Calculations on a short-circuited Hf(0001)/Hf0.5Zr0.5O2(001)/Hf(0001) capacitor with a polar Pca2_1 film (thickness: 8 cation planes, alloy: ordered, electrodes: hcp Hf strained to the film, model: abrupt single-domain, P reference: cubic fluorite) with TASK on r2SCAN+rVV10 geometries (remark: the same calculation in r2SCAN+rVV10 missed its lab check; the electrode is strained by up to 5.1%; includes any change in the interface's bonding) yield a change in electron Schottky barrier height on polarization reversal (P away from minus toward the electrode) of -0.57 eV.